Relaxed structures from a DFT study of Ca on Ga's site at the threading mixed (a+c) dislocation in GaN (P63mc)

They can include metastable forms and reference structures, such as a clean host or a free molecule. Learned potentials proposed many of the starting structures, and made any amorphous part.

The defect in the dipole's cell (CaGa335N336, charge +1), relaxed in r2SCAN:
672
Lattice="19.2073 -19.3712 2.4399 18.9034 19.3712 -3.2153 0 0 10.3674" pbc="T T T"
N 21.721 9.213 -1.767
N 16.987 11.986 -1.824
N 23.354 11.992 -1.78
N 20.194 11.98 -1.731
N 15.559 14.836 -1.687
N 18.782 14.763 -1.603
N 21.956 14.759 -1.608
Ga 28.043 7.45 -1.514
Ga 13.695 10.154 -1.535
Ga 15.304 7.287 -1.368
Ga 26.456 10.161 -1.37
N 20.657 17.537 -1.395
N 17.484 17.572 -1.383
Ga 15.381 12.937 -1.255
Ga 24.914 7.425 -1.204
Ga 16.911 10.11 -1.249
Ga 23.309 10.156 -1.171
Ga 24.951 12.913 -1.174
Ga 26.615 4.721 -1.139
Ga 18.553 7.347 -1.132
Ga 21.76 7.388 -1.083
Ga 20.128 10.128 -1.13
Ga 18.604 12.892 -1.087
Ga 21.795 12.904 -1.066
Ga 20.329 4.614 -0.919
Ga 23.501 4.654 -0.949
Ga 17.213 15.697 -0.934
Ga 20.402 15.673 -0.899
Ga 28.59 2.096 -0.811
Ga 22.281 1.872 -0.654
Ga 25.431 1.933 -0.72
Ga 19.111 18.454 -0.672
Ga 35.37 0.994 -0.588
Ga 32.219 1.254 -0.596
Ga 19.127 1.827 -0.638
Ga 30.314 -0.497 -0.503
Ga 27.283 -0.75 -0.393
N 32.569 4.779 -0.379
N 7.086 4.642 -0.274
Ga 12.852 0.542 -0.13
Ga 34.174 3.784 -0.108
N 10.36 4.576 -0.104
N 8.863 7.394 -0.062
Ga 9.886 0.845 0.037
Ga 29.089 -3.327 0.095
Ga 3.584 0.923 0.071
Ga 6.742 0.915 0.052
N 10.529 10.201 0.098
N 12.124 7.318 0.232
Ga 16.781 -3.797 0.3
Ga 5.45 3.699 0.272
Ga 8.658 3.669 0.339
N 29.553 4.799 0.256
N 31.532 -4.337 0.411
N 13.73 4.4 0.422
N 27.982 7.471 0.426
N 13.746 10.145 0.441
Ga 7.21 6.472 0.454
Ga 11.93 3.579 0.565
Ga 10.429 6.416 0.648
N 15.338 7.27 0.605
N 26.412 10.184 0.574
N 12.205 -4.768 0.725
Ga 31.189 4.079 0.704
N 24.893 7.419 0.741
N 16.933 10.114 0.718
N 15.416 12.958 0.718
Ga 15.394 -6.589 0.822
Ga 31.349 -6.282 0.786
N 26.59 4.694 0.803
N 18.57 7.326 0.831
N 20.127 10.132 0.826
N 23.287 10.167 0.779
N 24.908 12.947 0.775
N 10.648 -7.437 0.883
N 17.123 4.5 0.926
Ga 29.607 6.606 0.876
N 21.761 7.375 0.87
Ga 12.087 9.2 0.881
N 18.601 12.914 0.874
N 21.77 12.928 0.887
N 20.355 4.581 1.041
N 23.513 4.628 1.001
Ga 13.678 6.289 1.033
N 17.207 15.732 1.027
N 33.513 -1.663 1.093
N 28.642 2.017 1.141
Ga 28.022 9.273 1.058
Ga 13.757 11.987 1.121
N 20.368 15.709 1.055
N 7.56 -7.389 1.24
Ga 13.849 -4.048 1.175
N 25.47 1.891 1.237
Ga 15.297 9.155 1.213
Ga 12.279 -6.585 1.331
N 9.235 -4.667 1.273
N 32.247 1.329 1.341
N 15.998 1.64 1.343
N 19.153 1.782 1.321
N 22.313 1.838 1.302
Ga 26.502 6.536 1.307
Ga 24.885 9.249 1.343
N 19.07 18.497 1.283
Ga 33.166 -3.556 1.356
N 30.294 -0.512 1.417
N 35.375 1.028 1.369
Ga 28.191 3.845 1.393
Ga 16.959 6.394 1.412
Ga 18.524 9.192 1.423
Ga 16.97 11.966 1.398
Ga 10.696 -9.242 1.496
N 6.179 -4.609 1.509
Ga 23.37 6.483 1.515
Ga 21.726 9.222 1.464
Ga 20.183 11.97 1.497
Ga 23.355 11.989 1.455
Ga 15.566 14.788 1.486
N 11.202 -1.988 1.568
N 21.052 -0.961 1.632
N 24.203 -0.915 1.584
N 27.319 -0.81 1.551
Ga 15.587 3.516 1.578
Ga 20.192 6.449 1.55
Ga 18.765 14.739 1.61
Ga 21.938 14.744 1.62
N 8.069 -1.85 1.694
N 14.75 -1.371 1.694
N 17.883 -1.054 1.705
Ga 18.801 3.653 1.736
Ga 25.124 3.745 1.666
Ga 9.17 -6.508 1.783
N 4.915 -1.832 1.779
Ga 35.168 -0.855 1.804
N 12.828 0.569 1.799
Ga 21.987 3.701 1.755
N 34.143 3.862 1.826
Ga 17.465 17.54 1.842
Ga 20.631 17.516 1.831
Ga 10.836 -3.826 1.852
N 22.981 -3.707 1.898
N 26.151 -3.664 1.896
N 29.279 -3.462 1.928
Ga 32.111 -0.596 1.91
N 19.843 -3.748 1.993
N 3.608 0.944 2.026
N 6.767 0.94 2.006
N 9.901 0.882 1.989
Ga 23.946 0.958 2.013
Ga 27.127 1.064 1.956
Ga 30.364 1.484 2.019
N 23.077 -14.723 2.13
N 24.799 -6.463 2.128
Ga 7.778 -3.709 2.144
Ga 17.657 0.834 2.09
Ga 20.788 0.913 2.056
Ga 33.86 2.007 2.146
N 19.909 -14.717 2.201
N 24.829 -11.969 2.248
N 23.262 -9.229 2.242
N 21.607 -6.49 2.161
N 16.753 -3.883 2.237
Ga 14.65 0.58 2.242
N 5.474 3.719 2.229
N 21.63 -11.981 2.266
N 20.086 -9.251 2.346
N 26.483 -9.2 2.301
N 28.052 -6.405 2.269
Ga 4.654 -3.691 2.275
Ga 22.683 -1.837 2.343
Ga 25.838 -1.782 2.31
Ga 28.998 -1.608 2.293
N 8.69 3.699 2.302
N 16.787 -14.658 2.393
N 18.473 -11.971 2.43
N 18.462 -6.541 2.354
Ga 19.533 -1.883 2.415
Ga 12.875 -1.395 2.402
Ga 9.708 -1.001 2.391
N 7.229 6.482 2.414
Ga 16.382 -2.035 2.519
Ga 3.368 -0.921 2.514
Ga 6.532 -0.928 2.465
N 11.963 3.595 2.525
N 31.061 3.757 2.518
Ga 19.631 -18.445 2.555
N 16.932 -9.26 2.61
Ga 24.609 -4.588 2.609
N 10.465 6.428 2.614
Ga 21.485 -15.68 2.737
N 15.333 -11.94 2.749
Ga 21.457 -4.627 2.656
Ga 27.849 -4.499 2.677
Ga 11.563 1.7 2.716
Ga 8.389 1.821 2.734
Ga 5.221 1.853 2.725
Ga 23.224 -7.375 2.814
N 15.334 -6.563 2.761
N 31.4 -6.352 2.771
Ga 18.371 -4.689 2.837
Ga 2.059 1.85 2.754
N 29.545 6.538 2.814
Ga 18.349 -15.668 2.854
Ga 20.065 -12.917 2.943
Ga 23.224 -12.905 2.853
Ga 21.692 -10.155 2.927
Ga 24.871 -10.124 2.898
Ga 20.078 -7.415 2.931
Ga 26.433 -7.326 2.862
Ga 7.1 4.614 2.947
Ga 32.673 4.678 2.868
N 12.122 9.193 2.854
Ga 28.082 -10.112 3.028
N 13.785 -9.242 3.005
N 13.72 -3.786 2.995
N 13.739 6.293 3.011
N 27.974 9.243 2.998
Ga 18.549 -10.166 3.111
Ga 29.682 -7.282 3.137
Ga 10.361 4.534 3.108
N 13.755 12.049 3.078
Ga 16.94 -12.886 3.179
N 12.204 -11.897 3.195
Ga 16.963 -7.446 3.223
Ga 8.843 7.372 3.155
N 15.324 9.161 3.182
N 12.215 -6.527 3.271
Ga 15.314 -4.728 3.316
N 33.22 -3.556 3.34
N 28.097 3.744 3.335
N 26.45 6.488 3.25
N 24.859 9.231 3.289
Ga 10.47 10.166 3.314
Ga 15.412 -10.148 3.442
N 10.639 -9.207 3.437
N 16.985 6.375 3.377
Ga 12.082 7.297 3.442
N 18.539 9.191 3.383
N 21.722 9.212 3.417
N 16.983 11.99 3.364
N 23.355 11.991 3.404
N 15.537 3.519 3.521
Ga 29.699 4.746 3.5
N 20.184 6.425 3.506
N 23.34 6.449 3.465
N 20.196 11.978 3.453
N 15.608 14.837 3.464
Ga 13.831 -12.805 3.592
N 25.064 3.689 3.612
N 18.807 14.758 3.571
N 21.965 14.758 3.573
Ga 13.84 -7.451 3.664
N 9.112 -6.462 3.727
Ga 31.681 -4.647 3.65
N 18.763 3.62 3.694
N 21.94 3.658 3.709
Ga 13.767 4.421 3.656
Ga 28.043 7.448 3.67
Ga 13.694 10.149 3.668
N 10.743 -3.74 3.791
N 35.131 -0.823 3.756
N 32.091 -0.6 3.85
Ga 15.305 7.285 3.819
Ga 26.456 10.16 3.814
N 20.663 17.538 3.787
N 17.494 17.579 3.805
Ga 12.267 -10.111 3.865
N 27.071 0.993 3.914
Ga 16.91 10.11 3.938
Ga 15.369 12.934 3.941
Ga 12.356 -4.733 3.97
N 17.607 0.791 4.04
N 20.735 0.863 4.009
N 23.888 0.904 3.968
N 30.294 1.344 3.958
Ga 26.615 4.718 4.045
Ga 24.914 7.424 3.979
Ga 23.309 10.155 4.013
Ga 24.952 12.913 4.01
Ga 10.713 -7.421 4.128
N 7.716 -3.657 4.09
N 33.847 2.08 4.094
Ga 17.084 4.555 4.141
Ga 18.553 7.347 4.053
Ga 21.76 7.387 4.101
Ga 20.129 10.127 4.054
Ga 18.607 12.889 4.1
Ga 21.797 12.903 4.118
N 4.605 -3.649 4.224
N 28.942 -1.741 4.237
N 14.612 0.549 4.174
Ga 23.502 4.651 4.234
N 22.63 -1.889 4.296
N 25.791 -1.839 4.264
Ga 33.487 -1.743 4.29
N 12.823 -1.326 4.337
Ga 20.33 4.614 4.265
Ga 17.288 15.701 4.273
Ga 20.42 15.673 4.287
N 19.479 -1.939 4.369
N 6.478 -0.881 4.42
N 9.655 -0.95 4.351
Ga 28.591 2.084 4.374
N 19.647 -18.42 4.51
Ga 7.584 -7.389 4.482
Ga 9.262 -4.694 4.517
N 16.376 -2.116 4.468
N 3.319 -0.879 4.467
Ga 19.128 1.827 4.546
Ga 22.283 1.87 4.529
Ga 25.438 1.923 4.461
Ga 19.126 18.461 4.516
N 21.401 -4.67 4.606
N 24.574 -4.628 4.563
N 27.811 -4.569 4.632
Ga 35.353 0.975 4.582
Ga 32.211 1.241 4.584
Ga 15.979 1.72 4.565
N 21.5 -15.66 4.69
Ga 6.171 -4.625 4.745
Ga 30.309 -0.532 4.681
N 11.502 1.786 4.674
N 2.011 1.89 4.707
N 5.179 1.892 4.679
N 8.353 1.867 4.69
N 18.348 -15.642 4.802
N 23.23 -12.893 4.806
N 23.195 -7.395 4.768
N 26.42 -7.355 4.824
N 18.289 -4.747 4.781
Ga 11.152 -2.071 4.799
Ga 24.182 -0.883 4.814
Ga 27.314 -0.795 4.779
N 32.569 4.778 4.804
N 20.053 -12.903 4.892
N 21.673 -10.156 4.877
N 24.87 -10.128 4.855
N 20.027 -7.436 4.878
Ga 8.035 -1.882 4.92
Ga 14.731 -1.281 4.933
Ga 17.867 -0.991 4.927
Ga 21.031 -0.922 4.86
N 7.083 4.637 4.909
N 28.095 -10.131 4.993
Ga 4.885 -1.852 5.008
N 16.907 -12.866 5.12
N 18.509 -10.167 5.055
N 29.681 -7.339 5.097
Ga 22.963 -3.677 5.126
Ga 26.14 -3.635 5.117
Ga 12.852 0.542 5.053
Ga 34.171 3.778 5.074
N 10.36 4.573 5.08
N 8.855 7.381 5.122
N 16.889 -7.476 5.165
Ga 19.834 -3.71 5.226
Ga 9.885 0.844 5.221
Ga 6.74 0.915 5.236
Ga 18.111 -17.503 5.27
N 15.19 -4.813 5.254
Ga 29.347 -3.551 5.278
Ga 3.582 0.922 5.254
N 10.501 10.162 5.286
Ga 19.959 -14.755 5.436
Ga 23.109 -14.75 5.36
N 15.353 -10.165 5.382
Ga 21.605 -6.466 5.393
Ga 24.777 -6.437 5.353
N 31.129 -4.492 5.41
N 29.552 4.802 5.439
N 12.124 7.311 5.416
N 13.761 -12.85 5.532
Ga 21.659 -11.992 5.5
Ga 24.835 -11.979 5.474
Ga 23.266 -9.219 5.472
Ga 26.463 -9.198 5.523
Ga 28.001 -6.392 5.484
Ga 16.782 -3.797 5.484
Ga 5.448 3.697 5.456
Ga 8.657 3.667 5.523
Ga 16.86 -14.71 5.634
Ga 20.112 -9.243 5.583
N 13.762 -7.482 5.604
Ga 18.485 -6.514 5.595
N 13.732 4.398 5.607
Ga 7.206 6.466 5.639
N 27.982 7.472 5.61
N 13.746 10.144 5.634
Ga 18.525 -11.99 5.669
Ga 11.93 3.578 5.749
N 12.203 -10.14 5.804
Ga 10.428 6.414 5.831
N 15.338 7.27 5.79
N 26.412 10.184 5.757
Ga 16.98 -9.272 5.852
N 12.206 -4.768 5.909
Ga 31.189 4.083 5.886
N 24.892 7.42 5.924
N 16.931 10.116 5.902
N 15.395 12.969 5.903
Ga 15.4 -11.978 5.991
Ga 15.394 -6.589 6.006
Ga 31.244 -6.402 5.966
N 26.589 4.696 5.987
N 18.569 7.328 6.015
N 20.127 10.131 6.01
N 23.287 10.167 5.962
N 24.907 12.947 5.958
N 10.648 -7.437 6.067
N 17.122 4.5 6.11
Ga 29.607 6.609 6.059
N 21.76 7.376 6.054
Ga 12.085 9.199 6.06
N 18.598 12.914 6.058
N 21.769 12.928 6.071
Ga 13.844 -9.274 6.249
N 20.353 4.582 6.224
N 23.511 4.63 6.184
Ga 13.678 6.289 6.216
Ga 28.022 9.274 6.242
N 17.23 15.728 6.223
N 20.377 15.708 6.24
N 33.541 -1.595 6.251
N 28.638 2.021 6.326
Ga 13.687 12.038 6.28
Ga 12.274 -11.936 6.438
N 7.561 -7.389 6.424
Ga 13.85 -4.047 6.358
N 25.46 1.899 6.418
Ga 15.291 9.161 6.394
Ga 12.28 -6.585 6.514
N 9.237 -4.667 6.457
N 35.384 1.058 6.541
N 32.247 1.335 6.525
N 15.997 1.641 6.527
N 19.151 1.782 6.504
N 22.309 1.84 6.485
Ga 26.501 6.538 6.49
Ga 24.884 9.249 6.527
N 19.081 18.501 6.467
N 30.29 -0.515 6.607
Ga 28.191 3.85 6.574
Ga 16.957 6.395 6.595
Ga 18.522 9.195 6.606
Ga 21.726 9.223 6.648
Ga 16.952 11.973 6.574
Ga 23.355 11.989 6.638
Ga 10.696 -9.243 6.68
N 6.182 -4.61 6.692
Ga 33.553 -3.405 6.744
N 27.279 -0.783 6.722
Ga 20.191 6.45 6.734
Ga 23.369 6.484 6.699
Ga 20.179 11.969 6.68
Ga 15.558 14.79 6.723
N 11.202 -1.988 6.751
N 21.046 -0.96 6.815
N 24.189 -0.91 6.767
Ga 15.584 3.517 6.76
Ga 25.121 3.751 6.847
Ga 18.775 14.737 6.807
Ga 21.942 14.743 6.806
N 8.07 -1.85 6.877
N 14.749 -1.371 6.877
N 17.88 -1.054 6.888
Ga 18.8 3.654 6.92
Ga 21.985 3.703 6.938
Ga 9.17 -6.508 6.967
Ga 10.837 -3.826 7.036
N 4.918 -1.831 6.962
Ga 35.209 -0.801 6.999
N 12.828 0.57 6.983
N 34.143 3.868 7.008
Ga 17.476 17.542 7.027
Ga 20.636 17.515 7.017
N 22.963 -3.706 7.08
N 26.1 -3.657 7.072
Ga 32.109 -0.572 7.106
Ga 27.112 1.081 7.131
N 18.061 -17.457 7.222
N 19.836 -3.748 7.176
N 29.163 -3.416 7.151
N 3.61 0.946 7.209
N 6.768 0.942 7.189
N 9.901 0.883 7.173
Ga 20.785 0.914 7.239
Ga 23.94 0.962 7.195
Ga 30.36 1.492 7.2
N 23.075 -14.725 7.314
N 21.603 -6.491 7.345
N 24.791 -6.465 7.312
Ga 7.78 -3.708 7.328
Ga 17.655 0.834 7.274
Ga 33.861 2.016 7.331
N 19.905 -14.722 7.384
N 24.826 -11.972 7.432
N 23.259 -9.232 7.426
N 16.751 -3.883 7.421
Ga 28.922 -1.583 7.418
Ga 14.65 0.58 7.425
N 5.476 3.722 7.414
N 21.628 -11.984 7.45
N 20.084 -9.252 7.53
N 26.477 -9.205 7.485
N 18.46 -6.542 7.538
N 28.036 -6.398 7.45
Ga 4.66 -3.691 7.458
Ga 22.673 -1.836 7.525
Ga 25.816 -1.776 7.486
N 8.691 3.701 7.485
N 16.784 -14.662 7.576
N 18.472 -11.973 7.614
Ga 19.529 -1.883 7.599
Ga 12.874 -1.394 7.585
Ga 9.708 -1.001 7.575
Ga 6.534 -0.927 7.649
N 7.234 6.49 7.599
Ga 19.626 -18.447 7.738
Ga 16.38 -2.035 7.703
Ga 3.373 -0.919 7.698
N 11.963 3.598 7.709
N 31.061 3.76 7.7
N 16.931 -9.261 7.793
Ga 21.446 -4.628 7.839
Ga 24.58 -4.59 7.785
Ga 27.761 -4.481 7.824
N 10.465 6.433 7.798
Ga 21.482 -15.682 7.92
N 15.333 -11.941 7.933
N 15.333 -6.563 7.945
N 31.341 -6.478 7.889
Ga 11.563 1.702 7.9
Ga 8.389 1.823 7.918
Ga 2.064 1.853 7.938
Ga 5.224 1.855 7.909
Ga 18.344 -15.675 8.035
Ga 23.222 -12.907 8.036
Ga 23.219 -7.378 7.998
Ga 26.43 -7.327 8.042
Ga 18.367 -4.689 8.021
N 29.546 6.541 7.997
N 12.122 9.2 8.035
Ga 20.062 -12.92 8.127
Ga 21.69 -10.157 8.11
Ga 24.866 -10.126 8.081
Ga 20.076 -7.417 8.115
Ga 7.103 4.619 8.132
Ga 32.673 4.681 8.053
Ga 28.068 -10.129 8.218
N 13.785 -9.243 8.189
N 13.72 -3.785 8.179
N 13.737 6.297 8.195
N 27.974 9.244 8.182
Ga 18.548 -10.168 8.294
Ga 29.684 -7.318 8.322
Ca 31.101 -4.211 8.284
Ga 10.36 4.538 8.292
Ga 8.85 7.386 8.34
N 13.758 12.052 8.27
Ga 16.938 -12.889 8.363
N 12.205 -11.897 8.378
Ga 16.962 -7.447 8.406
N 26.449 6.491 8.434
N 15.325 9.162 8.366
N 12.215 -6.527 8.454
Ga 15.313 -4.729 8.5
N 28.097 3.75 8.516
N 24.859 9.232 8.473
Ga 10.494 10.207 8.496
Ga 15.412 -10.149 8.625
N 10.639 -9.207 8.621
N 33.337 -3.447 8.601
N 16.984 6.376 8.56
N 23.339 6.451 8.649
Ga 12.081 7.304 8.624
N 18.539 9.19 8.567
N 15.535 3.52 8.704
Ga 29.7 4.749 8.684
N 20.183 6.425 8.69
Ga 13.832 -12.806 8.776
Ga 13.84 -7.451 8.848
N 25.062 3.694 8.795
Ga 13.765 4.423 8.838
N 9.112 -6.462 8.91
N 35.166 -0.778 8.944
N 18.762 3.621 8.878
N 21.94 3.659 8.892
Ga 12.267 -10.111 9.048
N 10.744 -3.739 8.974
N 32.102 -0.59 9.039
N 27.066 1.012 9.094
N 30.297 1.361 9.139
Ga 12.356 -4.733 9.154
N 17.606 0.791 9.223
N 20.734 0.864 9.192
N 23.886 0.908 9.152
Ga 10.712 -7.421 9.311
N 7.716 -3.657 9.274
N 33.855 2.089 9.28
Ga 17.082 4.555 9.323
N 4.608 -3.649 9.408
N 25.788 -1.828 9.448
N 28.921 -1.67 9.399
N 14.611 0.549 9.358
N 22.627 -1.888 9.479
Ga 33.535 -1.701 9.503
N 12.823 -1.326 9.521
N 9.655 -0.949 9.535
N 19.478 -1.938 9.553
N 6.48 -0.881 9.604
N 19.651 -18.414 9.693
Ga 7.584 -7.389 9.665
Ga 9.262 -4.694 9.7
N 24.562 -4.629 9.745
N 16.376 -2.116 9.652
N 3.323 -0.878 9.651
Ga 15.978 1.721 9.749
N 21.398 -4.67 9.79
N 27.792 -4.553 9.798
N 21.502 -15.657 9.873
Ga 6.172 -4.625 9.929
N 11.503 1.787 9.858
N 2.016 1.892 9.891
N 5.182 1.894 9.863
N 8.353 1.869 9.874
N 18.351 -15.633 9.984
N 23.233 -12.89 9.99
N 24.875 -10.122 10.039
N 23.199 -7.393 9.952
N 26.437 -7.34 10.009
N 18.288 -4.747 9.965
Ga 11.152 -2.071 9.983
Ga 21.028 -0.921 10.044
Ga 24.174 -0.877 9.999
N 20.055 -12.9 10.075
N 21.675 -10.154 10.061
N 20.028 -7.436 10.062
Ga 8.036 -1.882 10.104
Ga 14.731 -1.281 10.117
Ga 17.866 -0.991 10.111
N 18.51 -10.166 10.238
N 28.108 -10.107 10.185
Ga 4.888 -1.852 10.192
N 16.908 -12.863 10.304
N 16.889 -7.475 10.349
N 29.736 -7.259 10.312
Ga 22.953 -3.675 10.313
Ga 26.097 -3.623 10.31
N 15.19 -4.812 10.438
Ga 19.831 -3.71 10.411
Ga 18.12 -17.49 10.455
Ga 23.112 -14.748 10.544
Ga 24.781 -6.437 10.538
Ga 19.961 -14.751 10.62
N 15.353 -10.164 10.566
Ga 21.607 -6.466 10.577
N 13.761 -12.847 10.715
Ga 21.66 -11.99 10.684
Ga 24.838 -11.974 10.658
Ga 23.268 -9.218 10.657
Ga 26.469 -9.188 10.708
Ga 28.019 -6.374 10.673
Ga 16.861 -14.707 10.818
Ga 20.113 -9.243 10.767
N 13.762 -7.481 10.787
Ga 18.485 -6.514 10.779
Ga 18.526 -11.989 10.853
N 12.203 -10.138 10.987
Ga 16.981 -9.271 11.035
Ga 15.4 -11.976 11.175
Ga 13.844 -9.273 11.433
Ga 12.274 -11.934 11.622
N 18.072 -17.444 12.408
